- methylated amorphous SiO2 (a model of SiOCH), with 2.8 Si-CH3 and 1.4 OH per nm², HfCl4 adsorbed on a full inhibitor layer of acetic acid (bound by AcOH + OH* → C2H3O2* + H2O; 0.7 per nm²), 1.45 nm² cell: transition-state theory on rev-vdW-DF2//r2SCAN+rVV10 (remark: not checked against measurements; one patch of a glass that a learned potential made; the slab may have a lower form; with estimated vibrations) Arrhenius activation energy for molecular desorption (250 °C) 0.87 eV, log10 of the first-order rate constant for molecular desorption in s⁻¹ at 150 °C 6.7, log10 of the first-order rate constant for molecular desorption in s⁻¹ at 250 °C 8.7, log10 of the first-order rate constant for molecular desorption in s⁻¹ at 350 °C 10.0